First-principles data

Crystal & Case & Method & Remark & Result \\
\hline
aqueous-phase reaction of H2O with SiH(SiH3)2-SiH3 (Si cluster model) that breaks the Si-Si bond & direct pathway with no adduct intermediate, in pure water, 2 extra water molecules treated explicitly & PBE0-D3(BJ)/SMD//B3LYP-D4 & this method missed its lab check; the change with temperature is unreliable & decadic logarithm of the Eyring–Polanyi rate per bond in s⁻¹ at 80 °C in neat water -10.3; decadic logarithm of the Eyring–Polanyi rate per bond in s⁻¹ at 160 °C in neat water -7.5 \\
splitting of the germanium–hydrogen bond of Ge(SiH3)3–H (a cluster mimicking SiGe) by the NH2O⁻ anion in water & explicit solvation by 3 further H2O, 1 mol dm⁻³ etchant, by an associative mechanism & LC-ωPBE-D3(BJ)/SMD//B3LYP-D4 & this method missed its lab check; the change with temperature is unreliable; ωB97M-V's barriers for Ge and SiGe are far above those from measured etch rates & per-bond log10 TST rate (rate in s⁻¹) for 1 M etchant at T = 80 °C -8.1 \\
Si-Br bond cleavage in Si(SiH3)3-Br (cluster model of halogen-etched Si) by aqueous HF2⁻ & etchant 1 mol dm⁻³, 1 additional explicit solvent water, associative mechanism & PBE0-D3(BJ)/SMD//B3LYP-D4 & this method missed its lab check; the change with temperature is unreliable; rough, as its top isn't a saddle; with so few waters the barrier may be far off & per-bond log10 TST rate (rate in s⁻¹) for 1 M etchant at T = 80 °C 6.2 \\
breaking of the Si–P bond of cluster SiF3–PH2 (model of phosphorus-doped Si) by OH⁻ ions in water & explicit solvation by 3 further H2O, 1 mol dm⁻³ etchant, by an associative mechanism & ωB97M-V/C-PCM//B3LYP-D4 & this method missed its lab check; the change with temperature is unreliable & per-bond log10 TST rate (rate in s⁻¹) for 1 M etchant at T = 80 °C 5.1 \\
wet-etch Ti-N bond cleavage of Ti(NH2)3-NHTi(NH2)3 by aqueous HCl (cluster model of a nitrogen-rich nitride of Ti) & extra explicit H2O: 3, etchant: 1 mol/L, preassociated, pathway: direct, no adduct & r2SCAN-D4/SMD//B3LYP-D4 & this method missed its lab check; the change with temperature is unreliable; the metal has fewer neighbors than in many solids, so may react far more easily than its film; the metal may hold too few waters; ωB97M-V's barriers on metals are below measured ones; forms with a further bridge, which can be much lower, were left out & per-bond log10 TST rate (rate in s⁻¹) for 1 M preassociated etchant at T = 80 °C 3.2 \\
HF-mediated Si–Ge bond scission in the SiGe model cluster SiH2(GeH3)-GeH3 in water & explicit solvation by 2 further H2O, 1 mol dm⁻³ etchant, by an associative mechanism & PBE0-D3(BJ)/SMD//B3LYP-D4 & this method missed its lab check; the change with temperature is unreliable; ωB97M-V's barriers for Ge and SiGe are far above those from measured etch rates & per-bond log10 TST rate (rate in s⁻¹) for 1 M etchant at T = 80 °C -4.4 \\
H3PO4-mediated Ti–O bond scission in the TiO2 model cluster TiF3-OTi(OH)3 in water & 3 additional explicit waters, etchant concentration 1 mol/L, via initial coordination of the entering group to the metal & r2SCAN-D4/SMD//B3LYP-D4 & this method missed its lab check; the change with temperature is unreliable; the metal has fewer neighbors than in many solids, so may react far more easily than its film; the metal may hold too few waters; ωB97M-V's barriers on metals are below measured ones; forms with a further bridge, which can be much lower, were left out & per-bond log10 TST rate (rate in s⁻¹) for 1 M etchant at T = 80 °C 6.0; per-bond log10 TST rate (rate in s⁻¹) for 1 M etchant at T = 160 °C 7.1 \\
acid hydrolysis of the In–As bond in the InAs cluster model In(OH)2(H2O)-AsH2 by aqueous H3O⁺ & 2 extra explicit H2O, [etchant] = 1 M, hydrolysis pathway & LC-ωPBE-D3(BJ)/SMD//B3LYP-D4 & this method missed its lab check; the change with temperature is unreliable; the metal has fewer neighbors than in many solids, so may react far more easily than its film; the metal may hold too few waters; ωB97M-V's barriers on metals are below measured ones & per-bond log10 TST rate (rate in s⁻¹) for 1 M etchant at T = 80 °C 0.6; per-bond log10 TST rate (rate in s⁻¹) for 1 M etchant at T = 160 °C 2.7 \\
the aqueous cleavage of the Si-N bond of Si(OPO(OH)2)(OH)2-NHSiH3 (a cluster model of nitride in phosphoric acid) by HO2⁻ (keeping its O-O bond) & 3 further explicit waters, etchant at 1 mol/L, associative path & ωB97M-V/C-PCM//B3LYP-D4 & this method missed its lab check; the change with temperature is unreliable; ωB97M-V's Si-N barriers are far below those from measured etch rates & per-bond log10 TST rate (rate in s⁻¹) for 1 M etchant at T = 80 °C 2.3 \\
aqueous-phase silicon–nitrogen bond hydrolysis assisted by NH3 in silicon nitride modeled as the Si(NHSiH3)2(NH2)-NHSiH3 cluster & explicit solvation by 3 further H2O, 1 mol dm⁻³ etchant, by an associative mechanism & PBE0-D3(BJ)/SMD//B3LYP-D4 & this method missed its lab check; the change with temperature is unreliable; ωB97M-V's Si-N barriers are far below those from measured etch rates & per-bond log10 TST rate (rate in s⁻¹) for 1 M etchant at T = 80 °C 2.0 \\
the aqueous cleavage of the Ge-H bond of Ge(GeH3)3-H (a cluster model of germanium) by NH2O⁻ & 3 further explicit waters, etchant at 1 mol/L, direct path with no adduct & LC-ωPBE-D3(BJ)/SMD//B3LYP-D4 & this method missed its lab check; the change with temperature is unreliable; ωB97M-V's barriers for Ge and SiGe are far above those from measured etch rates & per-bond log10 TST rate (rate in s⁻¹) for 1 M etchant at T = 80 °C -7.1 \\
oxidation of the SiGe model compound Si(GeH3)3–H at the Si–H bond with ClO⁻ in aqueous solution & microsolvated by 3 additional H2O, c(etchant) = 1 mol/L, oxidation in multiple steps & PBE0-D3(BJ)/SMD//B3LYP-D4 & this method missed its lab check; the change with temperature is unreliable; only the oxidant's O transfer was searched, and its Cl transfer may be much faster & per-bond log10 TST rate (rate in s⁻¹) for 1 M etchant at T = 80 °C -0.4 \\
silicon nitride Si-N scission by OH⁻ with N(CH3)4⁺ (aqueous, cluster model Si(NH2)(OH)2-N(SiH3)2) & associative reaction path, 1 M etchant as a preformed complex, 3 added explicit waters & ωB97M-V/C-PCM//B3LYP-D4 & this method missed its lab check; the change with temperature is unreliable; ωB97M-V's Si-N barriers are far below those from measured etch rates & per-bond log10 TST rate (rate in s⁻¹) for 1 M preassociated etchant at T = 80 °C 3.6 \\
the aqueous cleavage of the Si-N bond of SiF3-N(SiH3)2 (a cluster model of silicon nitride) by acid hydrolysis with H3O⁺ & 4 further explicit waters, etchant at 1 mol/L, associative path & ωB97M-V/C-PCM//B3LYP-D4 & this method missed its lab check; the change with temperature is unreliable; probably too high, as the hydronium must stay beside the bond; ωB97M-V's Si-N barriers are far below those from measured etch rates & per-bond log10 TST rate (rate in s⁻¹) for 1 M etchant at T = 80 °C 1.9; per-bond log10 TST rate (rate in s⁻¹) for 1 M etchant at T = 160 °C 2.0 \\
the aqueous cleavage of the Si-O bond of Si(C(CH3)3)(OH)2-OSiH3 (a cluster model of a low-k film or a silane's monolayer) by water & 3 further explicit waters, in pure water, associative path & LC-ωPBE-D3(BJ)/SMD//B3LYP-D4 & this method missed its lab check; the change with temperature is unreliable & decadic logarithm of the Eyring–Polanyi rate per bond in s⁻¹ at 80 °C in neat water -6.6; decadic logarithm of the Eyring–Polanyi rate per bond in s⁻¹ at 160 °C in neat water -4.9 \\
H3PO4-mediated Ta–O bond scission in the Ta2O5 model cluster TaO(OH)2-OTaO(OH)2 in water & 4 additional explicit waters, etchant concentration 1 mol/L, via initial coordination of the entering group to the metal & ωB97M-V/C-PCM//B3LYP-D4 & this method missed its lab check; the change with temperature is unreliable; the metal has fewer neighbors than in many solids, so may react far more easily than its film; the metal may hold too few waters; ωB97M-V's barriers on metals are below measured ones; forms with a further bridge, which can be much lower, were left out & per-bond log10 TST rate (rate in s⁻¹) for 1 M etchant at T = 80 °C 1.4; per-bond log10 TST rate (rate in s⁻¹) for 1 M etchant at T = 160 °C 3.4 \\